DFT results

Calculations on Cu7Cd4As in Pnnm (r2SCAN structure, axes c < a < b) with DFT (PBEsol) yield an areal ballistic conductance for transport normal to the (001) plane of 0.448 ×10¹⁵ S/m², an areal ballistic conductance for transport normal to the (100) plane of 0.436 ×10¹⁵ S/m², an areal ballistic conductance for transport normal to the (010) plane of 0.471 ×10¹⁵ S/m², an areal ballistic conductance for transport normal to the (110) plane of 0.451 ×10¹⁵ S/m², an areal ballistic conductance for transport normal to the (101) plane of 0.436 ×10¹⁵ S/m² and an areal ballistic conductance for transport normal to the (011) plane of 0.462 ×10¹⁵ S/m².
Calculations on Ga₂Zr in Cmmm, #65 (DFT-r2SCAN optimised structure, a0 < c0 < b0) with DFT (r2SCAN) yield an areal ballistic conductance for transport normal to the (001) plane of 0.312 ×10¹⁵ S/m², an areal ballistic conductance for transport normal to the (100) plane of 0.468 ×10¹⁵ S/m², an areal ballistic conductance for transport normal to the (010) plane of 0.419 ×10¹⁵ S/m², an areal ballistic conductance for transport normal to the (110) plane of 0.468 ×10¹⁵ S/m², an areal ballistic conductance for transport normal to the (101) plane of 0.422 ×10¹⁵ S/m² and an areal ballistic conductance for transport normal to the (011) plane of 0.327 ×10¹⁵ S/m².
With hybrid DFT (HSE06), we obtain for cubic zirconium trialuminide (remark: not checked against measurements) an areal ballistic conductance for transport normal to the (001) plane of 0.764 ×10¹⁵ S/m², an areal ballistic conductance for transport normal to the (110) plane of 0.763 ×10¹⁵ S/m², an areal ballistic conductance for transport normal to the (111) plane of 0.755 ×10¹⁵ S/m² and a ⟨G/A⟩ in the ballistic limit, averaged over all plane normals of 0.765 ×10¹⁵ S/m².
With LAK, we obtain for La6Pd13Zn4 in Im-3m (r2SCAN structure) an areal ballistic conductance for transport normal to the (001) plane of 0.283 ×10¹⁵ S/m², an areal ballistic conductance for transport normal to the (110) plane of 0.286 ×10¹⁵ S/m² and an areal ballistic conductance for transport normal to the (111) plane of 0.287 ×10¹⁵ S/m².
Calculations on NiNbB in Cmcm, #63 (r²SCAN meta-GGA geometry, axes labelled b, a, c from longest to shortest) with LAK yield an areal ballistic conductance for transport normal to the (111) plane of 0.513 ×10¹⁵ S/m².
Calculations on AlPtLa in Pnma, #62 (at the r2SCAN equilibrium geometry, lattice constants ordered b < a < c) with LAK yield an areal ballistic conductance for transport normal to the (001) plane of 0.201 ×10¹⁵ S/m², an areal ballistic conductance for transport normal to the (100) plane of 0.246 ×10¹⁵ S/m², an areal ballistic conductance for transport normal to the (010) plane of 0.243 ×10¹⁵ S/m², an areal ballistic conductance for transport normal to the (110) plane of 0.261 ×10¹⁵ S/m², an areal ballistic conductance for transport normal to the (101) plane of 0.232 ×10¹⁵ S/m² and an areal ballistic conductance for transport normal to the (011) plane of 0.236 ×10¹⁵ S/m².
Calculations on GaSc₃C in Pm-3m, #221 (r²SCAN geometry) with hybrid DFT (HSE06) (remark: its Fermi surface is small, so slight doping could change this greatly) yield an areal ballistic conductance for transport normal to the (001) plane of 0.0337 ×10¹⁵ S/m², an areal ballistic conductance for transport normal to the (110) plane of 0.0306 ×10¹⁵ S/m² and an areal ballistic conductance for transport normal to the (111) plane of 0.0312 ×10¹⁵ S/m².
Calculations on AlB2-type Ga₂Ba (r²SCAN geometry) with r2SCAN+SOC yield an areal ballistic conductance for transport normal to the (0001) plane of 0.130 ×10¹⁵ S/m², an areal ballistic conductance for transport normal to the (10-10) plane of 0.329 ×10¹⁵ S/m², an areal ballistic conductance for transport normal to the (11-20) plane of 0.325 ×10¹⁵ S/m² and an areal ballistic conductance for transport normal to the (10-11) plane of 0.285 ×10¹⁵ S/m².
Calculations on HgMg in Pm-3m, #221 (r²SCAN geometry) with DFT (PBEsol) yield an areal ballistic conductance for transport normal to the (001) plane of 0.917 ×10¹⁵ S/m², an areal ballistic conductance for transport normal to the (110) plane of 0.974 ×10¹⁵ S/m² and an areal ballistic conductance for transport normal to the (111) plane of 1.01 ×10¹⁵ S/m².
Calculations on Pd₂Mg in Pnma, #62 (at the r2SCAN equilibrium geometry, lattice constants ordered b < a < c) with hybrid DFT (HSE06) yield an areal ballistic conductance for transport normal to the (111) plane of 0.411 ×10¹⁵ S/m².
With LAK, we obtain for Sn₄Zn₂Li₃ in P6₃/mmc, #194 (r²SCAN geometry) an areal ballistic conductance for transport normal to the (0001) plane of 0.174 ×10¹⁵ S/m², an areal ballistic conductance for transport normal to the (10-10) plane of 0.263 ×10¹⁵ S/m², an areal ballistic conductance for transport normal to the (11-20) plane of 0.258 ×10¹⁵ S/m² and an areal ballistic conductance for transport normal to the (10-11) plane of 0.261 ×10¹⁵ S/m².
With DFT (PBEsol), we obtain for IrNb in Pmma, #51 (r2SCAN-relaxed structure, b < c < a) an areal ballistic conductance for transport normal to the (001) plane of 0.830 ×10¹⁵ S/m², an areal ballistic conductance for transport normal to the (100) plane of 0.704 ×10¹⁵ S/m², an areal ballistic conductance for transport normal to the (010) plane of 0.965 ×10¹⁵ S/m², an areal ballistic conductance for transport normal to the (110) plane of 0.973 ×10¹⁵ S/m², an areal ballistic conductance for transport normal to the (101) plane of 0.839 ×10¹⁵ S/m² and an areal ballistic conductance for transport normal to the (011) plane of 1.01 ×10¹⁵ S/m².
With DFT (r2SCAN), we obtain for InNi₂Zr₂ in P4/mbm, #127 (r²SCAN geometry) an areal ballistic conductance for transport normal to the (001) plane of 0.734 ×10¹⁵ S/m², an areal ballistic conductance for transport normal to the (100) plane of 0.326 ×10¹⁵ S/m², an areal ballistic conductance for transport normal to the (110) plane of 0.305 ×10¹⁵ S/m², an areal ballistic conductance for transport normal to the (101) plane of 0.680 ×10¹⁵ S/m² and an areal ballistic conductance for transport normal to the (111) plane of 0.640 ×10¹⁵ S/m².
Calculations on alpha-elemental tantalum with hybrid DFT (HSE06) (remark: not checked against measurements) yield an areal ballistic conductance for transport normal to the (001) plane of 1.72 ×10¹⁵ S/m², an areal ballistic conductance for transport normal to the (110) plane of 1.65 ×10¹⁵ S/m², an areal ballistic conductance for transport normal to the (111) plane of 1.66 ×10¹⁵ S/m² and a ⟨G/A⟩ in the ballistic limit, averaged over all plane normals of 1.68 ×10¹⁵ S/m².
Calculations on Li2Ni12P7 in P-6 (r2SCAN structure) with hybrid DFT (HSE06) yield an areal ballistic conductance for transport normal to the (0001) plane of 0.519 ×10¹⁵ S/m², an areal ballistic conductance for transport normal to the (10-10) plane of 0.301 ×10¹⁵ S/m², an areal ballistic conductance for transport normal to the (11-20) plane of 0.302 ×10¹⁵ S/m² and an areal ballistic conductance for transport normal to the (10-11) plane of 0.482 ×10¹⁵ S/m².
With LAK, we obtain for RhB in P63/mmc (remark: not checked against measurements) an areal ballistic conductance for transport normal to the (0001) plane of 0.479 ×10¹⁵ S/m², an areal ballistic conductance for transport normal to the (10-10) plane of 0.341 ×10¹⁵ S/m², an areal ballistic conductance for transport normal to the (11-20) plane of 0.348 ×10¹⁵ S/m², an areal ballistic conductance for transport normal to the (10-11) plane of 0.409 ×10¹⁵ S/m² and a ⟨G/A⟩ in the ballistic limit, averaged over all plane normals of 0.402 ×10¹⁵ S/m².
With DFT (PBEsol), we obtain for CdPtCa in Pnma, #62 (at the r2SCAN equilibrium geometry, lattice constants ordered b < a < c) an areal ballistic conductance for transport normal to the (111) plane of 0.443 ×10¹⁵ S/m².
With DFT (PBEsol), we obtain for SnLuLi in P6₃mc, #186 (r²SCAN geometry) an areal ballistic conductance for transport normal to the (0001) plane of 0.137 ×10¹⁵ S/m², an areal ballistic conductance for transport normal to the (10-10) plane of 0.161 ×10¹⁵ S/m², an areal ballistic conductance for transport normal to the (11-20) plane of 0.164 ×10¹⁵ S/m² and an areal ballistic conductance for transport normal to the (10-11) plane of 0.154 ×10¹⁵ S/m².
Calculations on AuLa in Cmcm, #63 (DFT-r2SCAN optimised structure, a0 < c0 < b0) with hybrid DFT (HSE06) yield an areal ballistic conductance for transport normal to the (001) plane of 0.383 ×10¹⁵ S/m², an areal ballistic conductance for transport normal to the (100) plane of 0.434 ×10¹⁵ S/m², an areal ballistic conductance for transport normal to the (010) plane of 0.413 ×10¹⁵ S/m², an areal ballistic conductance for transport normal to the (110) plane of 0.442 ×10¹⁵ S/m², an areal ballistic conductance for transport normal to the (101) plane of 0.446 ×10¹⁵ S/m² and an areal ballistic conductance for transport normal to the (011) plane of 0.387 ×10¹⁵ S/m².
With DFT (PBEsol), we obtain for Sn₂PdLa in Cmcm, #63 (DFT-r2SCAN optimised structure, a0 < c0 < b0) an areal ballistic conductance for transport normal to the (111) plane of 0.435 ×10¹⁵ S/m².
With LAK, we obtain for RhNb in Pmma, #51 (remark: not checked against measurements; the lattice has imaginary phonons at 295 K in one or more functionals) an areal ballistic conductance for transport normal to the (001) plane of 0.893 ×10¹⁵ S/m², an areal ballistic conductance for transport normal to the (100) plane of 0.680 ×10¹⁵ S/m², an areal ballistic conductance for transport normal to the (010) plane of 0.963 ×10¹⁵ S/m², an areal ballistic conductance for transport normal to the (110) plane of 0.969 ×10¹⁵ S/m², an areal ballistic conductance for transport normal to the (101) plane of 0.882 ×10¹⁵ S/m² and an areal ballistic conductance for transport normal to the (011) plane of 1.02 ×10¹⁵ S/m².
Calculations on Ti₂C (dititanium carbide) in Fd-3m, #227 (r²SCAN geometry) with DFT (r2SCAN) yield an areal ballistic conductance for transport normal to the (001) plane of 0.299 ×10¹⁵ S/m², an areal ballistic conductance for transport normal to the (110) plane of 0.309 ×10¹⁵ S/m² and an areal ballistic conductance for transport normal to the (111) plane of 0.324 ×10¹⁵ S/m².
Calculations on ZrCuGa in P63/mmc with r2SCAN+SOC (remark: not checked against measurements; the lattice has imaginary phonons at 295 K in one or more functionals) yield an areal ballistic conductance for transport normal to the (0001) plane of 0.701 ×10¹⁵ S/m², an areal ballistic conductance for transport normal to the (10-10) plane of 0.615 ×10¹⁵ S/m², an areal ballistic conductance for transport normal to the (11-20) plane of 0.632 ×10¹⁵ S/m², an areal ballistic conductance for transport normal to the (10-11) plane of 0.689 ×10¹⁵ S/m² and a ⟨G/A⟩ in the ballistic limit, averaged over all plane normals of 0.689 ×10¹⁵ S/m².
Calculations on IrSn4 in Ccce (r2SCAN structure, axes c < a < b) with hybrid DFT (HSE06) yield an areal ballistic conductance for transport normal to the (111) plane of 0.401 ×10¹⁵ S/m².